{"compound": "Sn3GeO8", "space_group": "C222", "method": "hybrid DFT (HSE06)", "electron effective mass m* [mₑ]": 0.26}
{"compound": "CO2", "space_group": "P42/mnm", "method": "HSE06+D3", "electron effective mass m* [mₑ]": 0.71}
{"compound": "Sr2TaNO3", "space_group": "Immm", "system": "at 4 GPa", "method": "hybrid DFT (HSE06)", "remark": "doubtful", "electron effective mass m* [mₑ]": 0.28}
{"compound": "fcc argon", "method": "PBEsol+D3+SOC", "electron effective mass m* [mₑ]": 0.57, "experiment": "electron mass 0.45 m_e (solid, from Wannier series of CH3I impurity, impurity exciton spectra)"}
{"compound": "K4ThO4", "space_group": "No. 12", "method": "DFT (r2SCAN)", "electron effective mass m* [mₑ]": 0.74}
{"compound": "Mo3S3SeTe2", "space_group": "No. 8", "method": "TM", "electron effective mass m* [mₑ]": 0.76}
{"compound": "NaAuI6", "space_group": "No. 2", "method": "DFT (PBEsol)", "electron effective mass m* [mₑ]": 1.06}
{"compound": "NaLaIn2I6", "space_group": "No. 146", "system": "uniaxial [0001] strain of -4.5%", "method": "SCAN", "remark": "doubtful", "electron effective mass m* [mₑ]": 7.75}
{"compound": "CaGaNO", "space_group": "Pca21", "method": "DFT (PBEsol)", "electron effective mass m* [mₑ]": 0.31}
{"compound": "Au8SiGe3S12", "space_group": "P1", "method": "DFT (r2SCAN)", "electron effective mass m* [mₑ]": 1.08}
{"compound": "CaAt2", "space_group": "P-3m1", "system": "+2% biaxial strain in the (0001) plane", "method": "DFT-LDA", "electron effective mass m* [mₑ]": 0.20}
{"compound": "BTe3O3F15", "space_group": "No. 176", "system": "biaxially strained by +1.5% in the (0001) plane", "method": "DFT (r2SCAN)", "electron effective mass m* [mₑ]": 1.20}
{"compound": "Cu6TaVTe8", "space_group": "No. 115", "method": "DFT (PBEsol)", "electron effective mass m* [mₑ]": 1.10}
{"compound": "AgCdF3", "space_group": "Pm-3m", "method": "MGGAC", "electron effective mass m* [mₑ]": 0.48}
{"compound": "C14H14I6Sn", "space_group": "No. 9", "system": "3 GPa", "method": "hybrid DFT (HSE06)", "electron effective mass m* [mₑ]": 0.28}
{"compound": "C11H20N2O3", "space_group": "No. 1", "method": "HSE06+D3(BJ)", "electron effective mass m* [mₑ]": 2.92}
{"compound": "CBr4 (carbon tetrabromide)", "space_group": "No. 36", "method": "rev-vdW-DF2", "electron effective mass m* [mₑ]": 1.80}
{"compound": "Ag2CdSiS3Te", "space_group": "Cm", "system": "+1.6% biaxial strain in the (001) plane", "method": "HLE17", "electron effective mass m* [mₑ]": 0.23}
{"compound": "Mg8S5Se2Te", "space_group": "No. 156", "method": "DFT (r2SCAN)", "electron effective mass m* [mₑ]": 0.26}
{"compound": "RbYO2", "space_group": "No. 166", "system": "+1.12% shear, axes [11-20] and [1-100]", "method": "DFT (PBEsol)", "remark": "doubtful", "electron effective mass m* [mₑ]": 0.58}
{"compound": "C18H16Cl2N4Pd", "space_group": "P-1", "system": "at 0.5 GPa", "method": "r2SCAN+D3(BJ)", "remark": "doubtful", "electron effective mass m* [mₑ]": 7.89}
{"compound": "PbCO3 (lead carbonate)", "space_group": "No. 59", "method": "LAK", "electron effective mass m* [mₑ]": 2.74}
{"compound": "Ca2PtO4", "space_group": "No. 65", "system": "3 GPa", "method": "hybrid DFT (HSE06)", "electron effective mass m* [mₑ]": 1.06}
{"compound": "β-NaFeO2-type zinc germanium nitride", "system": "uniaxial [001] strain of +2%", "method": "PBEsol+D3(BJ)", "electron effective mass m* [mₑ]": 0.17}
{"compound": "AlVO4 (aluminum vanadate)", "space_group": "No. 141", "method": "MS2", "electron effective mass m* [mₑ]": 2.90}
{"compound": "Fr4AgBr3", "space_group": "Cmmm", "method": "DFT (r2SCAN)", "electron effective mass m* [mₑ]": 0.52}
{"compound": "NaLiTiTeO6", "space_group": "No. 146", "method": "DFT (PBEsol)", "remark": "doubtful", "electron effective mass m* [mₑ]": 0.87}
{"compound": "α-rhombohedral boron", "system": "uniaxial [11-20] strain of -0.8%", "method": "HSE03", "remark": "doubtful", "electron effective mass m* [mₑ]": 1.23, "experiment": "unstrained B (β-rhombohedral, R-3m): electron mass 4.5 m_e"}
{"compound": "NaGaSe2", "space_group": "Ibam", "method": "DFT-LDA", "electron effective mass m* [mₑ]": 0.33}
{"compound": "NaCaLuH6", "space_group": "No. 174", "method": "hybrid DFT (HSE06)", "remark": "doubtful", "electron effective mass m* [mₑ]": 1.02}
{"compound": "Sr2LuBiO6", "space_group": "No. 12", "method": "DFT (PBEsol)", "remark": "doubtful", "electron effective mass m* [mₑ]": 0.47}
{"compound": "HfGeN2O", "space_group": "No. 9", "system": "biaxially strained by -1% in the (001) plane", "method": "mBJ", "remark": "doubtful", "electron effective mass m* [mₑ]": 2.04}